Calculated properties

Formula	Space group	System	measured	Method	Remark	Result
tetragonal Cs2ZnF5	P4/mmm, tetragonal	-	-	PBEsol	-	average volume per atom 20.9 Å³/atom
tetragonal Cs2AuMnBr6	I4/mmm, tetragonal	-	-	PBEsol	-	frequency of the lowest Γ-point optical mode (negative values denote imaginary frequencies) 17.96 1/cm
monoclinic aluminium niobate	C2/m, monoclinic	Se_O defect (site 1 of 4), substitution level 1/32	-	HSE06	-	theoretical max. energy gap near EF 3.638 eV; theoretical highest occupied to lowest unoccupied eigenvalue gap 3.638 eV
tetragonal Ti3Mo2Al	P4/mmm, tetragonal	neutral Ti_Mo defect, relative to the pure elements, supercell of 24 atoms	-	r2SCAN	-	defect formation enthalpy ΔHf 0.14 eV
tetragonal Pd4Ni	I4/m, tetragonal	-	-	optPBE-vdW	-	total magnetic moment per atom 0.44 μB per atom
monoclinic ZnMoO4 (zinc molybdenum oxide)	P2_1/c, monoclinic	(010) surface plane, 10.2-Å-thick slab	-	PET-OMAD-S (machine-learned potential)	-	surface energy γ 0.26 J/m2
tetragonal Ti5MoCu2	I4/mmm, tetragonal	neutral Ti_Mo defect, relative to the pure elements, supercell of 32 atoms	-	r2SCAN	-	defect formation enthalpy ΔHf 0.52 eV
hexagonal SrPtCu4	P-6m2, hexagonal	-	-	MS1	-	mean density of states in a window of roughly ±0.4 eV centred on EF 0.292 states/eV per atom
tetragonal SrCuNiP2	I-4m2, tetragonal	Ag_Ni defect, substitution level 1/5	-	HSE06	-	energy of substitution 0.85 eV
orthorhombic Ca2SnO4 (dicalcium stannate)	Pbam, orthorhombic	-	band gap = 5.05 eV	r²SCAN+SOC	-	theoretical max. energy gap near EF 3.526 eV; theoretical highest occupied to lowest unoccupied eigenvalue gap 3.526 eV
VSe5	-	Ti substituting for V in a sheet, 1 in 6	-	r²SCAN+D3(BJ)	doubtful	mean density of states in a window of roughly ±0.4 eV centred on EF 0.200 states/eV per atom
monoclinic Pt3Cu4 (100)	C2/m, monoclinic	15.6-Å-thick slab	-	PBEsol	-	surface energy γ 1.97 J/m2
monoclinic Mg3Cd4S6Se	Cm, monoclinic	Bi_S defect (site 2 of 6), substitution level 1/12	-	PBEsol	doubtful: it relaxed to a cell whose proportions differ from the given one's by over 8%	total magnetization of the cell 0.333 μ_B; largest local magnetic moment (spin contribution) 0.097 μ_B
Cr2CoGe	F-43m	(110) surface, 6.0 Å film	-	r2SCAN	doubtful	surface energy γ 1.28 J/m2
monoclinic SnGeBi2Se5	Cm, monoclinic	-	-	r2SCAN	-	effective mass of electrons 0.16 mₑ
tetragonal CsZn4P3	P4/mmm, tetragonal	Sr_Cs defect, substitution level 1/4	-	optB88-vdW	doubtful: it includes the strain energy of another functional's geometry	energy of substitution 0.00 eV
cubic USb (uranium monoantimonide)	Pm-3m, cubic	(110) surface plane, 15.6-Å-thick slab	-	PBEsol+SOC	-	surface energy γ 0.95 J/m2
monoclinic Fe2Pt2PdNi	Cm, monoclinic	-	-	r2SCAN	-	total magnetic moment per atom 1.45 μB per atom
monoclinic InAl3AsSb3 (010)	Cm, monoclinic	10.8-Å-thick slab	-	optPBE-vdW	-	ionization potential (IP) 5.04 eV
monoclinic Ca2PtAs2 (001)	C2/m, monoclinic	9.6-Å-thick slab	-	PBEsol	-	mean density of states in a window of roughly ±0.2 eV centred on EF 0.581 states/eV per atom
linzhiite (iron disilicide)	-	Ni_Si defect, substitution level 1/16	-	r2SCAN	-	lattice parameter a 2.669 angstrom; c 5.146 angstrom; ΔV/V (per-atom volumes) -0.112 %
Ca2ZrPd9	P4/mmm	neutral Ca vacancy, 24-atom cell	-	OFR2	-	mean density of states in a window of roughly ±0.4 eV centred on EF 0.789 states/eV per atom
monoclinic ZrTiNbN3	C2/c, monoclinic	neutral Zr_Nb defect, relative to the pure elements, supercell of 36 atoms	-	PBEsol	-	defect formation enthalpy ΔHf -1.32 eV
rhombohedral Sr2PtPd3	R-3m, rhombohedral	Zn_Pt defect, substitution level 1/4	-	SevenNet-l3i5 (machine-learned potential)	-	energy of substitution 0.47 eV
HfNb2Ti3C6	C2/m	neutral Ti-on-Nb antisite, 36-atom cell	-	r2SCAN	-	mean radial displacement of the defect's first coordination shell (positive outward) -0.018 angstrom; largest atomic shift in the host crystal 0.020 angstrom
orthorhombic La4AlSn3	Pmm2, orthorhombic	Cd_Al defect, substitution level 1/4	-	r²SCAN+SOC	doubtful: it includes the strain energy of another functional's geometry	energy of substitution 0.26 eV
tetragonal YBiV2O8 (100)	I-4m2, tetragonal	3.6-Å-thick slab	-	LDA	-	ionization potential (IP) 7.35 eV
monoclinic Y2FeC2	C2/m, monoclinic	neutral V_C defect (next to 2 Fe), supercell of 30 atoms	-	HSE06	-	mean density of states in a window of roughly ±0.4 eV centred on EF 0.292 states/eV per atom; spin polarization ratio near the Fermi energy -20.64 %; total magnetization of the cell 13.23 μ_B; largest local magnetic moment (spin contribution) 3.019 μ_B
rhombohedral InGaSTe	R3m, rhombohedral	-	-	r²SCAN+D3(BJ)-ATM+SOC	-	average volume per atom 28.7 Å³/atom
Pt2CuGa	P4/mmm	neutral Cu-on-Pt antisite, 32-atom cell	-	r2SCAN	-	mean radial displacement of the defect's first coordination shell (positive outward) -0.026 angstrom; largest atomic shift in the host crystal 0.070 angstrom
tetragonal Ti2CrRh (110)	P4/mmm, tetragonal	10.6-Å-thick slab	-	r²SCAN+rVV10	-	total magnetic moment per atom 0.45 μB per atom
monoclinic Y2Sc2AlN5 (100)	C2/m, monoclinic	14.1-Å-thick slab	-	WC	-	conduction band minimum below the vacuum level 2.26 eV